Calculated properties

formula & space group & system & theory & remark & result & lab value \\
\hline
Sr4Re7O28Cl & P1 & - & HSE06 & - & calculated electronic band gap 4.0 eV & - \\
LiGe & P2/m & - & r2SCAN, for the best-conducting or the mean polarisation & - & energy ħω_pl of the lowest plasma resonance (highest-conductivity or mean polarisation) 15.37 eV & - \\
InAlTe3 & R3m & - & r2SCAN+rVV10 & - & crystal density 5.38 g/cm³; E_compound − E_competing phases 44 meV per atom; atomisation energy per atom 3.21 eV/atom & - \\
ScMg2 & I4/mmm & - & isotropic Eliashberg theory in PBEsol & - & isotropic Eliashberg Tc 0.0 K & - \\
KPb2SbTe4 & P6_3/mmc & - & derived from perturbation theory for the dielectric response (r2SCAN) & - & largest principal refractive index 4.38; ⟨Z*⟩(Sb) 6.64 e & - \\
CaRh2Si2 & I4/mmm & - & r2SCAN+rVV10 & - & magnetic moment per atom 0.0 μ_B/atom & - \\
ThGeSe & I4/mmm & - & PBEsol & - & electron-phonon resistivity at 300 K 28 μΩ cm & - \\
Pt3Al5Si & Imm2 & - & PBEsol & - & crystal density 8.23 g/cm³; total density of states (TDOS) at EF 0.38 per eV per atom & - \\
Th5In3 & I4/mcm & - & r2SCAN & - & largest atomic magnetic moment 0.29 μB; μ_0M_s 0.13 T; magnitude of the spin polarization at the Fermi level 3 %; magnetic energy difference ΔE = E_other − EFM (lowest-energy other order) 14 meV per magnetic atom & - \\
K2Hg5Se6 & P1 & - & r2SCAN+rVV10 & - & V/N 28 Å^3/atom & - \\
LaIrC & P4/mmm & - & r2SCAN+rVV10 & - & calculated electronic band gap 0.0 eV & - \\
BaSmO(BO3) & P-6m2 & - & r2SCAN & without LO-TO splitting & highest optical phonon frequency at Γ 1317 cm^-1 & - \\
CdGaAlTe4 & I-4 & - & a fit to the RPA's screening (on r2SCAN's bands) & - & reciprocal screening length 1.15 Å⁻¹ & - \\
NaNdTi2O6 & P-1 & - & r2SCAN & - & crystal density 5.24 g/cm³; E_compound − E_competing phases -15 meV per atom & - \\
Mg2B2O5 & P-1 & - & r2SCAN, of the electrons alone, at long wavelengths & - & n_max − n_min 0.077; refractive index (RI) 1.641 & Mg2B2O5 (suanite, P21/c): refractive index = 1.639 (at 589 nm, biaxial crystal) \\
CaNiAl2 & Cmcm & wavelength: 633, thickness: 10 & PBEsol & - & red-green coordinate a* minus yellow-blue coordinate b* 3 & - \\